Crystal; System; Method; Remark; Result
bare Cu(111); "reaction [C2F3O2]* + HfCp(NMe2)3 → NMe2* + [C2F3O2]Hf(C5H5)(NMe2)2* (HfCp(NMe2)3 = (cyclopentadienyl)tris(dimethylamido)hafnium) at a full inhibitor layer of CF3COOH (bound by CF3COOH → C2O2F3* + ½ H2; 6.1 per nm²), 1.48 nm² cell"; optB88-vdW//r2SCAN+rVV10; "not checked against measurements; a surface atom is drawn up, over an unknown barrier"; adsorbed-product state energy with respect to the isolated reactants -0.06 eV
a-Si₃N₄ with 4.3 NH₂/nm² and 4.3 NH/nm²; reaction RuO4 → RuO4* (in which the surface's Si-N bond parts), 1.16 nm² cell; optB88-vdW//r2SCAN+rVV10; "not checked against measurements; its edge-sharing tetrahedra may be unusually reactive; its electronic state is in doubt; one patch of a glass that a learned potential made; the slab has a lower form"; reaction energy to the adsorbed products relative to the separated reactants (annealed surface) -1.12 eV
cyclo[C(CH₂CH₃)(SiCl₃)CHCHCHCH]* → cyclo[C(CH₂CH₃)(SiCl₂)CHCHCHCH]* + Cl* on δ-Ni₂Si(100) with Ni termination, lattice axes ordered b < a < c; -; optB88-vdW//rev-vdW-DF2; not checked against measurements; ΔE_rxn (species adsorbed separately) -1.19 eV
reaction H2* → 2 H* on Si-terminated TiSi(210) (axes b < c < a); -; r2SCAN+rVV10//rev-vdW-DF2; not checked against measurements; ΔE_rxn (species adsorbed separately) -0.14 eV
Si(100)-(2×1) slab fully Cl-capped at the dimers, one Cl per dimer atom; etch step (*Si)2(*SiCl)Si• + F2(g) → (*Si)2(*SiCl)SiF + F(g) (the dangling bond taking F from F2), 1.18 nm² cell; r2SCAN+rVV10; "not checked against measurements; its electronic state is in doubt; other bonds change too"; "reaction energy from the separated reactants to the adsorbed products, before desorption -7.70 eV; E_des of the gaseous product 3.61 eV"
formation of MoO₂(NH₂)* and HBr* from MoO₂(HBr)(NH₂)* on the Mo/N-terminated (001) facet of β-phase Mo₂N; -; r2SCAN+rVV10//rev-vdW-DF2; this method puts whole depositions too far uphill; ΔE_rxn (species adsorbed separately) -0.07 eV
bare TiN(100) surface; "reaction Ru(chd)(CO)3 → C9H7O3Ru* + H* (by C-H scission, on the surface's metal atoms; Ru(chd)(CO)3 = tricarbonyl(1,3-cyclohexadiene)ruthenium) at a full inhibitor layer of butanal (bound by butanal → C4H7O* + ½ H2; 5.6 per nm²), less one molecule per cell,, 1.78 nm² cell"; optB88-vdW//r2SCAN+rVV10; "not checked against measurements; a product has no bond to the surface, and might desorb"; adsorbed-product state energy with respect to the isolated reactants 1.20 eV
CH₂CO(ads) → CH₂(ads) + CO(ads) on Ni(111); -; RPBE//rev-vdW-DF2; not checked against measurements; ΔE_rxn (species adsorbed separately) -0.93 eV
the reaction CHOH* → COH* + H* on Al/Ir-terminated IrAl(110); -; RPBE//rev-vdW-DF2; not checked against measurements; ΔE_rxn (species adsorbed separately) -0.20 eV
reaction AlH(EtCp)* → AlH* + (EtCp)* on Al-terminated RuAl(100); -; rev-vdW-DF2; this method puts whole depositions too far uphill; ΔE_rxn (species adsorbed separately) -0.06 eV
amorphous SiO₂ with 4.1×10¹⁴ OH/cm²; "reaction Mo(cht)(CO)3 → Mo(cht)(CO)2* + CO (Mo(cht)(CO)3 = tricarbonyl(cycloheptatriene)molybdenum) at a full inhibitor layer of butylphosphonic acid (bound by BuPO3H2 + OH* → PC4H10O3* + H2O; 3.4 per nm²), less one molecule per cell,, 1.45 nm² cell"; r2SCAN+rVV10; "not checked against measurements; a spectator ligand has slipped on or left its metal; one patch of a glass that a learned potential made; the slab has a lower form"; "adsorbed-product state energy with respect to the isolated reactants 1.36 eV; overall reaction energy, separated reactants to separated products 1.52 eV"
amorphous Al2O3 with 7.2 OH per nm²; "reaction nPrCOOH → C4H7O2* + H* (by O-H scission; nPrCOOH = butanoic acid), 1.11 nm² cell"; r2SCAN+rVV10; "not checked against measurements; one patch of a glass that a learned potential made; the slab has a lower form"; reaction energy to the adsorbed products relative to the separated reactants (annealed surface) -1.51 eV